| Crystal | System | Theory | Remark | E_seg,FS (interstitial site in bulk RuAl, solute on the TiN fracture surface, negative if favourable) [eV] |
|---|---|---|---|---|
| interstitial C at the coincidence interface of RuAl(110) with N-terminated TiN(111) | one solute atom per 1.64 nm², matched at 13:21 surface cells, rotated by 11.3°, TiN strained by 1.7% and -1.2% | r²SCAN | not checked against measurements; an idealized interface, with no sites tried inside the TiN; the host has moments that may be an artifact | -0.49 |